Task: estimate the MACE-MPA-0 (machine-learned potential) result for MgZrAg (P4/nmm).
Answer: lowest ω_opt(Γ) (< 0 if imaginary) 66.67 cm⁻¹

Task: estimate the MACE-MPA-0 (machine-learned potential) result for LaSnSbO6 (#149).
Answer: lowest ω_opt(Γ) (< 0 if imaginary) 113.3 cm⁻¹

Task: estimate the LDA result for ordered YOBr0.5I0.5 (#99).
Answer: lowest ω_opt(Γ) (< 0 if imaginary) 67.20 cm⁻¹

Q: What does MACE-MPA-0 (machine-learned potential) give for Zr2Ti2N3 (#12)?
A: The lowest ω_opt(Γ) (< 0 if imaginary) is 132.4 cm⁻¹.

Q: What does r2SCAN give for LaCu3P2 (#12)?
A: The lowest ω_opt(Γ) (< 0 if imaginary) is 59.04 cm⁻¹.

Task: estimate the MACE-MPA-0 (machine-learned potential) result for CoNi3Cu4 (#160).
Answer: lowest ω_opt(Γ) (< 0 if imaginary) 47.21 cm⁻¹

Q: What does PET-MAD-S 1.6 (machine-learned potential) give for Rb2AgCl7 (#12)?
A: The lowest ω_opt(Γ) (< 0 if imaginary) is 41.54 cm⁻¹.

Q: What does PBEsol give for Y3Ge2 (#127)?
A: The lowest ω_opt(Γ) (< 0 if imaginary) is 92.53 cm⁻¹.